Mn2NbO3(PO4) [Cm] by r2SCAN+U -> principal component of the electric field gradient at the manganese site -5.94 ×10²¹ V/m², quadrupole asymmetry parameter for manganese 0.61, absolute value of eQV_zz/h at the manganese nucleus 47.4 MHz, maximum manganese nuclear quadrupole resonance (NQR) frequency 13.4 MHz, principal component of the electric field gradient at the niobium site 8.69 ×10²¹ V/m², quadrupole asymmetry parameter for niobium 0.99
Rb2NaFeO3 [Cmme] by r2SCAN+U -> principal component of the electric field gradient at the sodium site -0.78 ×10²¹ V/m², quadrupole asymmetry parameter for sodium 0.24, absolute value of eQV_zz/h at the sodium nucleus 1.97 MHz, maximum sodium nuclear quadrupole resonance (NQR) frequency 0.994 MHz, principal component of the electric field gradient at the iron site -4.78 ×10²¹ V/m², quadrupole asymmetry parameter for iron 0.50
ZnFeO3 [P-1] by r2SCAN+U -> principal component of the electric field gradient at the zinc site -2.83 ×10²¹ V/m², quadrupole asymmetry parameter for zinc 0.82, absolute value of eQV_zz/h at the zinc nucleus 8.36 MHz, maximum zinc nuclear quadrupole resonance (NQR) frequency 2.28 MHz, principal component of the electric field gradient at the iron site 2.56 ×10²¹ V/m², quadrupole asymmetry parameter for iron 0.65
Pd5AgAs [P4/mmm] by r²SCAN -> principal component of the electric field gradient at the silver site 0.37 ×10²¹ V/m², quadrupole asymmetry parameter for silver 0.00, principal component of the electric field gradient at the arsenic site 0.77 ×10²¹ V/m², quadrupole asymmetry parameter for arsenic 0.00, absolute value of eQV_zz/h at the arsenic nucleus 5.75 MHz, maximum arsenic nuclear quadrupole resonance (NQR) frequency 2.88 MHz
C16H12FeN6S4 [P21/c] by r2SCAN+rVV10 -> principal component of the electric field gradient at the iron site -9.46 ×10²¹ V/m², quadrupole asymmetry parameter for iron 0.57
FrLiCm2O4 [Cmcm] by r²SCAN -> principal component of the electric field gradient at the francium site 22.7 ×10²¹ V/m², quadrupole asymmetry parameter for francium 0.50, principal component of the electric field gradient at the lithium site 0.23 ×10²¹ V/m², quadrupole asymmetry parameter for lithium 0.20, absolute value of eQV_zz/h at the lithium nucleus 0.218 MHz, maximum lithium nuclear quadrupole resonance (NQR) frequency 0.110 MHz
Y4CNS2 [P2/m] by r²SCAN -> principal component of the electric field gradient at the carbon site 0.28 ×10²¹ V/m², quadrupole asymmetry parameter for carbon 0.58, principal component of the electric field gradient at the nitrogen site -0.41 ×10²¹ V/m², quadrupole asymmetry parameter for nitrogen 0.26, absolute value of eQV_zz/h at the nitrogen nucleus 0.203 MHz, maximum nitrogen nuclear quadrupole resonance (NQR) frequency 0.166 MHz
Ca2Ni9Ga [Cmmm] by r²SCAN -> principal component of the electric field gradient at the calcium site 2.79 ×10²¹ V/m², quadrupole asymmetry parameter for calcium 0.27, absolute value of eQV_zz/h at the calcium nucleus 2.75 MHz, maximum calcium nuclear quadrupole resonance (NQR) frequency 0.586 MHz, principal component of the electric field gradient at the gallium site 9.25 ×10²¹ V/m², quadrupole asymmetry parameter for gallium 0.74
La2FeRuAs2O2 [P-4m2] by r²SCAN -> principal component of the electric field gradient at the lanthanum site 3.68 ×10²¹ V/m², quadrupole asymmetry parameter for lanthanum 0.04, absolute value of eQV_zz/h at the lanthanum nucleus 18.4 MHz, maximum lanthanum nuclear quadrupole resonance (NQR) frequency 3.93 MHz, principal component of the electric field gradient at the iron site 1.63 ×10²¹ V/m², quadrupole asymmetry parameter for iron 0.00
Ra2Ca2Bi2S [I4/mmm] by r2SCAN+rVV10 -> principal component of the electric field gradient at the bismuth site -2.62 ×10²¹ V/m², quadrupole asymmetry parameter for bismuth 0.00, absolute value of eQV_zz/h at the bismuth nucleus 26.7 MHz, maximum bismuth nuclear quadrupole resonance (NQR) frequency 4.46 MHz, principal component of the electric field gradient at the sulfur site 1.16 ×10²¹ V/m², quadrupole asymmetry parameter for sulfur 0.00
Pb5Bi2Te8 [P-3m1] by r2SCAN+rVV10 -> principal component of the electric field gradient at the bismuth site -0.35 ×10²¹ V/m², quadrupole asymmetry parameter for bismuth 0.00, absolute value of eQV_zz/h at the bismuth nucleus 3.58 MHz, maximum bismuth nuclear quadrupole resonance (NQR) frequency 0.596 MHz
Ag5(BF4)2F4 [P-1] by r²SCAN -> principal component of the electric field gradient at the boron site -0.022 ×10²¹ V/m², quadrupole asymmetry parameter for boron 0.95, absolute value of eQV_zz/h at the boron nucleus 0.021 MHz, maximum boron nuclear quadrupole resonance (NQR) frequency 0.012 MHz
MgZrO3 [R3c] by r²SCAN -> principal component of the electric field gradient at the magnesium site 0.60 ×10²¹ V/m², quadrupole asymmetry parameter for magnesium 0.00, absolute value of eQV_zz/h at the magnesium nucleus 2.88 MHz, maximum magnesium nuclear quadrupole resonance (NQR) frequency 0.865 MHz, principal component of the electric field gradient at the zirconium site 5.50 ×10²¹ V/m², quadrupole asymmetry parameter for zirconium 0.00
Er4Rh7Ge6 [Im-3m] by r²SCAN -> principal component of the electric field gradient at the germanium site 3.11 ×10²¹ V/m², quadrupole asymmetry parameter for germanium 0.00, absolute value of eQV_zz/h at the germanium nucleus 14.7 MHz, maximum germanium nuclear quadrupole resonance (NQR) frequency 2.46 MHz
Ag2Mg2F7 [Fd-3m] by r²SCAN -> principal component of the electric field gradient at the silver site 14.3 ×10²¹ V/m², quadrupole asymmetry parameter for silver 0.00, principal component of the electric field gradient at the magnesium site 0.81 ×10²¹ V/m², quadrupole asymmetry parameter for magnesium 0.00, absolute value of eQV_zz/h at the magnesium nucleus 3.91 MHz, maximum magnesium nuclear quadrupole resonance (NQR) frequency 1.17 MHz
Ta4FeRh [P4/mcc] by r²SCAN -> principal component of the electric field gradient at the rhodium site -4.82 ×10²¹ V/m², quadrupole asymmetry parameter for rhodium 0.00
C13H19BO3 [P-1] by r2SCAN+rVV10 -> principal component of the electric field gradient at the boron site 2.82 ×10²¹ V/m², quadrupole asymmetry parameter for boron 0.56, absolute value of eQV_zz/h at the boron nucleus 2.76 MHz, maximum boron nuclear quadrupole resonance (NQR) frequency 1.45 MHz
YNi2Zn10 [Cmcm] by r²SCAN -> principal component of the electric field gradient at the yttrium site 1.52 ×10²¹ V/m², quadrupole asymmetry parameter for yttrium 0.53, principal component of the electric field gradient at the nickel site -1.21 ×10²¹ V/m², quadrupole asymmetry parameter for nickel 0.44, absolute value of eQV_zz/h at the nickel nucleus 4.74 MHz, maximum nickel nuclear quadrupole resonance (NQR) frequency 2.45 MHz
Sm3CoAlS7 [P63] by r²SCAN -> principal component of the electric field gradient at the cobalt site -9.82 ×10²¹ V/m², quadrupole asymmetry parameter for cobalt 0.33, absolute value of eQV_zz/h at the cobalt nucleus 99.8 MHz, maximum cobalt nuclear quadrupole resonance (NQR) frequency 21.1 MHz, principal component of the electric field gradient at the aluminum site -0.189 ×10²¹ V/m², quadrupole asymmetry parameter for aluminum 0.12
RbGaBr3 [P21/c] by r2SCAN+rVV10 -> principal component of the electric field gradient at the rubidium site -2.04 ×10²¹ V/m², quadrupole asymmetry parameter for rubidium 0.89, absolute value of eQV_zz/h at the rubidium nucleus 6.59 MHz, maximum rubidium nuclear quadrupole resonance (NQR) frequency 3.71 MHz, principal component of the electric field gradient at the gallium site -9.02 ×10²¹ V/m², quadrupole asymmetry parameter for gallium 0.26
CdGaCl4 [P-1] by r2SCAN+rVV10 -> principal component of the electric field gradient at the cadmium site -16.0 ×10²¹ V/m², quadrupole asymmetry parameter for cadmium 0.04, principal component of the electric field gradient at the gallium site -2.91 ×10²¹ V/m², quadrupole asymmetry parameter for gallium 0.01, absolute value of eQV_zz/h at the gallium nucleus 12.0 MHz, maximum gallium nuclear quadrupole resonance (NQR) frequency 6.01 MHz
TlInS2-III by r²SCAN -> principal component of the electric field gradient at the thallium site -10.1 ×10²¹ V/m², quadrupole asymmetry parameter for thallium 0.00, principal component of the electric field gradient at the indium site 1.84 ×10²¹ V/m², quadrupole asymmetry parameter for indium 0.00, absolute value of eQV_zz/h at the indium nucleus 34.4 MHz, maximum indium nuclear quadrupole resonance (NQR) frequency 5.74 MHz
YNi5Ge3 [Pnma] by r²SCAN -> principal component of the electric field gradient at the yttrium site 2.33 ×10²¹ V/m², quadrupole asymmetry parameter for yttrium 0.47
K2PbSeS [P21/m] by r2SCAN+rVV10 -> principal component of the electric field gradient at the lead site -32.1 ×10²¹ V/m², quadrupole asymmetry parameter for lead 0.14, principal component of the electric field gradient at the selenium site -15.3 ×10²¹ V/m², quadrupole asymmetry parameter for selenium 0.55, principal component of the electric field gradient at the sulfur site 10.4 ×10²¹ V/m², quadrupole asymmetry parameter for sulfur 0.17